HSE06 ΔSCF on r²SCAN+rVV10 geometries run on α-cristobalite SiO2(101) with 4.9 single silanols per nm², C atom (in C6H19AlN3; bonded to 3 H and N; C-N 1.48 Å; one of 2 alike) of reacted Al(NMe2)3 (turned into C6H19AlN3 (with H from the slab, on O)), coverage 0.61 per nm² (remark: not checked against measurements; other products may be lower) finished: C 1s ΔBE vs. C bonded to 3 H and N in the gas-phase TDMAA monomer = 0.82 eV